Simulation summary

1. Ge3In2Te6 in R-3m: r²SCAN+rVV10 computed bandgap 0.00 eV
2. Pb3Sn2HgS6 in C2/m, lattice parameters set to Pb3Sn2HgSe6 values: HSE computed bandgap 1.10 eV
3. Ba3Al3CdAu4 in Cm: PET-MAD-S 1.6 (machine-learned potential) G_H 19.66 GPa, Young's modulus (Voigt–Reuss–Hill average) 50.17 GPa, isotropic Poisson ratio (VRH) 0.276, v_L (polycrystal) 2.761 km/s, shear sound speed (polycrystalline) 1.536 km/s, Debye temperature Θ_D from the average sound velocity 173.6 K
4. RbYIn2Br6 in R3, (10-10) plane strained biaxially by -1.6%: HSE computed bandgap 4.11 eV
5. SbAsTe3 in C2/m: HSE06+D3(BJ) ΔH_f -0.04 eV per atom
6. PbMg2SeTe2 in Cm, on the lattice of PbCd2SeTe2: r²SCAN average nearest-neighbor distance 2.757 Å, average nearest-neighbor distance at the 4-coordinate Mg site 2.760 Å
7. Sc3Sn in Pm-3m: MACE-MPA-0 (machine-learned potential) bulk modulus B 62 GPa
8. WCo2 in Fd-3m, spins antiparallel between neighbouring (001) planes: GGA-PBEsol net magnetization 0.00 μB per atom